{"compound": "2H-MoS2", "space_group": "P63/mmc", "system": "N on S's site, 2H polytype, at the measured lattice, charge -1, C3v symmetry, local vibrational mode: the 3rd highest of 3, mostly of atoms other than the defect's N, in a phonon gap", "method": "DFT-PBEsol", "remark": "its lab check passed, but had no case like this", "harmonic wavenumber [cm-1]": 254}
{"compound": "hydroxyl-covered (0001) face of alpha-Al₂O₃ bearing 15.3 bridged OH groups per square nanometre", "system": "C atom (bonded to 2 H, O and C; C-O 1.40 Å, C-C 1.52 Å) of intact adsorbed Ti(OEt)4, 0.73 nm⁻² coverage", "method": "HSE06 ΔSCF on r2SCAN+rVV10 geometries", "remark": "not checked against measurements", "core-level C 1s binding-energy shift (relative to C bonded to 2 H, O and C in gaseous Ti(OEt)4) [eV]": -0.23}
{"compound": "a-SiO₂ terminated by OH at an areal density of 4.1 nm⁻²", "system": "band of the O-C stretch of CH3 bonded to O (mixed with the Si-O stretch of O bonded to C and Si; 3 modes per cell) at the reacting site after the step O-H* + Si(nPr)(OMe)3 → O-Si(OMe)3* + C3H8, cell area 1.5 nm²", "method": "DFT-PBEsol", "remark": "not checked against measurements; one small patch, and a learned potential made the glass; the product may have lower forms", "infrared intensity (per cell, field normal to the surface) [km/mol]": 270}
{"compound": "GaF₃(01-12) surface at a six-coordinate site", "system": "reaction Ga* + 3 F* + 2 C2H6(g) → Ga vacancy + GaF(C2H5)2(g) + 2 HF(g) at a top Ga atom (originally bonded to 6 F), 2.01 nm² surface cell", "method": "HSE06-D3(BJ)//r2SCAN+rVV10", "remark": "r2SCAN+rVV10 missed its lab check on which materials etch", "overall reaction energy per atom removed [eV]": 5.66}
{"compound": "orthorhombic (Pca2_1) HfO₂(001) ferroelectric capacitor with W(110) electrodes at zero bias", "system": "8 cation planes thick, bcc W strained to fit the film, abrupt single-domain model, polarization counted from cubic fluorite, with 1/2 O removed and 1/2 N added for each outermost cation at its top interface, polarized toward the top interface, at the interface that the polarization points toward", "method": "r2SCAN+rVV10", "remark": "not checked against measurements; the film reconstructed here", "areal density of contacts from the film's Hf to the electrode's W [per nm²]": 30.6, "shortest length of contacts from the film's Hf to the electrode's W [Å]": 2.77, "mean length of contacts from the film's Hf to the electrode's W [Å]": 3.22}
{"compound": "Al(N(CH3)2)2 adsorbed on Al/Cu-terminated θ-CuAl2(101)", "method": "r2SCAN+rVV10//rev-vdW-DF2", "remark": "the same calculation in rev-vdW-DF2 missed its lab check", "formation energy (against Al(s), CH4(g), NH3(g) and H2(g)) [eV]": 2.00}
{"compound": "Si-site In near the a-SiO₂/a-InGaZnO₄ interface", "system": "0.9 Å into the amorphous SiO2 from interface 2, at a site bonded to 4 O, Fermi level at the VBM of amorphous InGaZnO4, against tetragonal In and Si", "method": "HISS", "remark": "one site in one model; includes a wider rearrangement of the stack; a hybrid's energy for a metal is a doubtful reference; not checked against measurements", "formation energy (charge 0) [eV]": 5.93, "formation energy (charge -1) [eV]": 7.30}
{"compound": "non-crystalline In–Ga–Zn oxide with [In]:[Ga]:[Zn] = 2:3:1", "system": "O atom (bonded to 1 In, 2 Ga and 1 Zn; 2.79 Å from the defect) at an O vacancy (charge +2; the missing O was bonded to 1 In and 2 Ga; nearest metals Ga at 2.3 Å, Ga at 2.4 Å, In at 2.6 Å, Zn at 2.8 Å and Ga at 3.1 Å)", "method": "HSE06 on r2SCAN geometries", "remark": "such values missed their lab check; a learned potential made the glass; includes a lasting rearrangement of the glass", "quadrupole coupling C_Q of ¹⁷O [MHz]": -2.02}
{"compound": "the reactant complex of the gas-phase ligand exchange Pt(CH3)3Cp + AlCl3 → Pt(CH3)3Cl + AlCpCl2", "system": "singlet", "method": "ωB97X-D3(BJ)", "entropy at 298 K and 1 bar relative to the separated reactants [J/(mol K)]": -178.4, "total Hirshfeld charge on the first reactant's atoms [e]": 0.35}
{"compound": "interstitial H near the SiO₂ interfaces with the +c and −c polar faces of 4H-SiC (interface model 3)", "system": "d = 4.9 Å into 4H-SiC, interface 1, 4H-SiC (0001) (Si face)/SiO₂, q = +1: bonded to 1 C + 1 Si, q = -1: bonded to 3 Si", "method": "TASK", "remark": "one site in one model; the same calculation in HSE06 missed its lab check", "transition level above valence band of 4H-SiC (+1/-1) [eV]": 1.53}
{"compound": "unsupported (111) nanosheet comprising 6 cationic layers of orthorhombic Pca21-HfO₂", "system": "P ∥ c, 1 × (OH⁻ at +P, H⁺ at −P), 2 La_Hf + 1 V_O per 45 Å² cell, dopants in the −P surface cation layer", "method": "one-shot HSE06 on r2SCAN+rVV10 orbitals and geometries", "remark": "the same calculation in r2SCAN+rVV10 missed its lab check; includes a lasting rearrangement of the host", "segregation energy from the film's middle (negative if favorable) [eV per La]": -1.048}
{"compound": "AbC AcB-stacked HfSSe on HfS₂, with HfSSe ordered S-Hf-Se from the bottom", "system": "atomic planes listed from the bottom, A/B/C for anions, layers strained to share one in-plane unit cell", "method": "optB86b-vdW", "remark": "not checked against measurements", "electrostatic potential step (vacuum above minus below) [mV]": 43.4, "interlayer shear mode of rigid layers [cm-1]": 12.7, "interlayer breathing mode of rigid layers [cm-1]": 29.9}
{"compound": "a-InGaO (In:Ga = 3:1)", "system": "Ga atom (bonded to 5 O; 3.25 Å from the defect) at interstitial H (charge -1; as H on metal; nearest metals In at 1.9 Å, In at 1.9 Å, In at 2.4 Å, In at 3.1 Å and In at 3.2 Å)", "method": "DFT-r2SCAN", "remark": "not checked against measurements; a learned potential made the glass; usually not the lowest form at this charge; without the cell's charged background, about 0.2 eV higher per unit of positive charge; with the core hole its sign may differ", "initial-state Ga 1s binding-energy shift (relative to its element's mean in the defect-free film) [eV]": 0.14, "initial-state Ga 1s binding-energy shift (relative to the same atom without the defect) [eV]": -0.01}
{"compound": "gaseous Fe(CO)3(PF3)", "system": "name: tricarbonyl(trifluorophosphine)iron", "method": "binary-encounter-Bethe (BEB) theory on Hartree-Fock orbitals with an ωB97M-V threshold", "remark": "not checked against measurements; its ionization threshold is unsure; a ground state's spin is unsure", "electron-impact ionization rate coefficient (Maxwellian electrons, kT = 2 eV) [m³/s]": 4.3e-16, "electron-impact ionization rate coefficient (Maxwellian electrons, kT = 3 eV) [m³/s]": 2.5e-15, "electron-impact ionization rate coefficient (Maxwellian electrons, kT = 5 eV) [m³/s]": 1.4e-14, "electron-impact ionization rate coefficient (Maxwellian electrons, kT = 10 eV) [m³/s]": 7.5e-14}
{"compound": "non-crystalline In–Ga–Zn oxide with [In]:[Ga]:[Zn] = 1:1:4", "system": "Zn atom (bonded to 4 O; 3.73 Å from the defect) at interstitial H (charge -1; as a hydroxyl; nearest metals Zn at 2.3 Å, Zn at 2.5 Å, Zn at 2.5 Å, Zn at 2.6 Å and Ga at 2.9 Å)", "method": "HSE06 on r2SCAN geometries", "remark": "such values missed their lab check; a learned potential made the glass; it may ionize in a larger cell; metals trap two of the electrons, and in HSE06 such forms are almost never as stable as charge +1; includes a lasting rearrangement of the glass", "quadrupole coupling C_Q of ⁶⁷Zn [MHz]": 32.6}
{"compound": "NH/CoAl(110) adsorption system (Al/Co-terminated, 14.3 Al/nm² preadsorbed)", "system": "surface cell area 0.91 nm²", "method": "optB88-vdW//rev-vdW-DF2", "remark": "the same calculation in rev-vdW-DF2 missed its lab check on clean surfaces", "formation energy (against NH3(g) and H2(g)) [eV]": -1.46, "change in adsorption energy from the clean surface (positive if weaker) [eV]": -0.91}
{"compound": "β-Si₃N₄(0001) (NH₂: 6.0 nm⁻², NH: 6.0 nm⁻²)", "system": "band of the symmetric N-H stretch of weakly hydrogen-bonded NH2 bonded to Si (2 modes per cell) at the reacting site after the step N-H* + SiPh(OMe)3 → N-SiPh(OMe)2* + MeOH, cell area 1.5 nm²", "method": "r2SCAN+rVV10", "remark": "the product may have lower forms", "mean length of the stretching bonds [Å]": 1.014, "Cartesian force constant between the bond's two atoms (along the bond) [eV/Å²]": 41.2, "hydrogen-bond length from H to N or O [Å]": 2.36}
{"compound": "an O vacancy with added H near the interface of HfSiO4 on Si(001)", "system": "0.4 Å into the amorphous HfSiO4 from interface 1, the upper (001) face of Si against HfSiO4", "method": "DFT-r2SCAN", "remark": "one site in one model; not checked against measurements", "binding energy (positive if bound) relative to interstitial H 7.6 Å into the amorphous HfSiO4 (Fermi level at the VBM of Si) [eV]": 1.08, "binding energy (positive if bound) relative to interstitial H 7.6 Å into the amorphous HfSiO4 (Fermi level at mid-gap of Si) [eV]": 0.91, "binding energy (positive if bound) relative to interstitial H 7.6 Å into the amorphous HfSiO4 (Fermi level at the CBM of Si) [eV]": 0.15}
{"compound": "γ-InSe (R3m) with Ge on 2% of the In sites (3.4×10²⁰ cm⁻³)", "system": "bulk layered crystal, periodic array of neutral dopants, site beside 3 Se and 1 In (in its layer's upper half, along z), at the undoped r2SCAN+rVV10 lattice, site symmetry 3m, no spin-orbit coupling", "method": "TASK on r2SCAN+rVV10 geometries", "remark": "not checked against measurements; another form is close in energy, and other methods may prefer it; one dopant per cell can't show mixed charge states", "number of free carriers per dopant in the host's bands": 0.00}
{"compound": "non-crystalline In–Ga–Zn oxide with [In]:[Ga]:[Zn] = 10:1:1", "system": "O atom (neighbours Ga at 1.88 Å (which has 5 O), Zn at 1.93 Å (4 O), In at 2.13 Å (5 O); 1.88 Å from the defect) at an O vacancy (charge +2; the missing O was bonded to 2 In and 1 Zn; nearest metals Zn at 2.2 Å, In at 2.3 Å, In at 2.9 Å, Ga at 3.0 Å and In at 3.6 Å), smeared by 1 eV, energy axis anchored to the peak position measured for ZnO", "method": "LAK with a full core hole on r2SCAN geometries", "remark": "such values missed their lab check; a learned potential made the glass", "onset of the O K-edge absorption (where the cross-section reaches 0.25 Mb) [eV]": 531.68, "centroid of the O K-edge absorption (over 528 to 548 eV) [eV]": 538.50, "peak energy of the O K-edge absorption (1st of 5 peaks) [eV]": 534.3, "peak energy of the O K-edge absorption (2nd of 5 peaks) [eV]": 536.8, "peak energy of the O K-edge absorption (3rd of 5 peaks) [eV]": 539.4, "peak energy of the O K-edge absorption (4th of 5 peaks) [eV]": 542.9}
{"compound": "amorphous InGaZnO4 with 6.9 OH per nm²", "system": "band of the Ga-O stretch of O bonded to Ga, In and Zn (mixed with the Zn-O stretch of O bonded to two Ga and two Zn; one mode per cell) at the reacting site after the step O-H* + ZnEt2 → O-ZnEt* + C2H6, 1.2 nm² cell", "method": "rev-vdW-DF2", "remark": "one small patch, and a learned potential made the glass; the product may have lower forms", "mean length of the stretching bonds [Å]": 1.914}
{"compound": "bare monoclinic HfO2(-111)", "system": "one impact of a neutral 25 eV Ar atom, incident at 55° from the normal, on a line that passes 1.80 Å from Hf 1.2 Å below the top and 1.58 Å from O 0.4 Å below the top, slab at 0 K, at the moment of the greatest force on the projectile", "method": "r2SCAN molecular dynamics", "remark": "one trajectory, not a mean", "force on the projectile [eV/Å]": 18.6, "distance from the projectile to the nearest O atom [Å]": 1.69, "depth of the projectile (below the host's highest atom, negative above it) [Å]": -0.54, "kinetic energy of the projectile [eV]": 10.06}
{"compound": "Ruddlesden-Popper phase Ba₄Zr₃O₁₀", "system": "(001) film at +2% biaxial strain, space group Cmce, the ideal Ruddlesden-Popper cell's axes a ≤ b, single domain at 0 K and fixed strain", "method": "DFT-PBEsol", "remark": "not checked against measurements; its symmetry isn't settled", "mean static permittivity": 107, "static permittivity normal to the film": 26.1, "static permittivity along a": 147, "static permittivity along b": 147, "static permittivity along c": 26.1}
{"compound": "Al(CH₃)₂Cl* ⟶ Al(CH₃)Cl* + CH₃* on Al/Ni-terminated NiAl(110) with a prior CH₃ areal density of 7.5 per nm²", "system": "surface cell area 0.94 nm²", "method": "RPBE//rev-vdW-DF2", "remark": "an adsorbed state may be short-lived; the layer has a lower arrangement that the search missed; the barrier may be far too high, as the path may not begin at the reactant's lowest pose; the saddle has no imaginary mode on a rigid slab; the layer rearranges into a higher form than its reference, and a lower one may exist; the reactant is unbound in this method, so this means little", "activation barrier from the adsorbed reactant [eV]": 2.21}
{"compound": "[Hg(C₂H₅NO₂)(OH)]⁺(aq) + H₂O(aq) ⇌ [Hg(C₂H₄NO₂)(OH)(H₂O)](aq) + H⁺(aq)", "system": "ligand, in any protonation state: glycinate", "method": "DLPNO-CCSD(T)/CBS//B3LYP-D4 plus ωB97M-V/SMD solvation with no outer waters and a literature proton hydration energy", "remark": "the same calculation in ωB97M-V/SMD missed its lab check; the method's mean absolute error on like measurements is 4.4 log units", "pKa at 25 °C": 3.7}
{"compound": "rutile tin dioxide", "space_group": "P4₂/mnm, No. 136", "system": "Mgᵢ center, q = +2, defect density 1×10²⁰ cm⁻³, without phonon-carrier scattering, orientational average", "method": "HSE06 (partly with r2SCAN force constants) + T-matrix and Boltzmann transport", "remark": "the same calculation in r2SCAN missed its lab check on dopants that give free carriers; the defect's scattering is probably a little low", "lattice thermal conductivity at 300 K (free paths limited by boundaries to 20 nm) [W/(m K)]": 9.52, "lattice thermal conductivity at 300 K (free paths limited by boundaries to 100 nm) [W/(m K)]": 16.2, "lattice thermal conductivity at 300 K (free paths limited by boundaries to 1000 nm) [W/(m K)]": 24.9}
{"compound": "NH₂N* → NHN* + H* on Ir(100)", "method": "harmonic transition-state theory on optB88-vdW//rev-vdW-DF2", "remark": "the same calculation in rev-vdW-DF2 missed its lab check on barriers", "log10 of the forward rate constant in s⁻¹ (200 °C)": 5.3, "log10 of the forward rate constant in s⁻¹ (300 °C)": 6.5, "log10 of the forward rate constant in s⁻¹ (400 °C)": 7.4, "log10 of the backward rate constant in s⁻¹ (300 °C, per site at unit coverages)": 1.5}
{"compound": "atomic H adsorbed on Rh(211) precovered with 1.7 acac per nm²", "system": "1.78 nm² cell, acac: acetylacetonate", "method": "rev-vdW-DF2", "remark": "this method missed its lab check on clean surfaces; the clean surface's cell may differ in width", "change in adsorption energy from the clean surface (positive if weaker) [eV]": -0.01}
{"compound": "tetragonal Al₄Ca", "space_group": "I4/mmm, No. 139", "system": "Oᵢ–Vac_Al center, vacant Al site, Wyckoff position 4d", "method": "LAK + defect scattering theory", "remark": "not checked against measurements", "residual resistivity in the dilute limit (averaged over directions) [μΩ cm per at.%]": 38.0}
{"compound": "α-SnO", "space_group": "P4/nmm", "system": "K on Sn's site next to interstitial H, charge 0, C1 but nearly Cs symmetry, local vibrational mode: the 2nd highest of 3, a bend or wag of H across its bond to O", "method": "DFT-r2SCAN", "remark": "the structure may be metastable in r2SCAN", "isotope shift of the harmonic wavenumber (D in place of the defect's H) [cm-1]": -296.4, "harmonic H/D wavenumber ratio (D in place of the defect's H)": 1.404}
{"compound": "rutile TiO2 with 1 In for Ti and 1 P for Ti in 16 formula units", "system": "lowest arrangement found, stress-free, space group Cm, the ideal rutile cell's axes a ≤ b", "method": "DFT (LDA)", "remark": "the same calculation in PBEsol on the r2SCAN+rVV10 structure missed its lab check", "optical permittivity along a": 6.79, "optical permittivity along b": 6.79, "optical permittivity along c": 8.12}
{"compound": "Li diffusion along the coincidence interface of Rh(111) with Al-terminated α-Al2O3(0001)", "system": "matched at 3:1 surface cells, rotated by 30°, Al2O3 strained by -2.2% and -2.2%", "method": "RPBE", "remark": "the same calculation in r2SCAN missed its lab check; an idealized interface; the cell's two interfaces act on each other across the thin layer", "segregation energy from its most stable site in bulk Rh (negative if bound) [eV]": -0.80}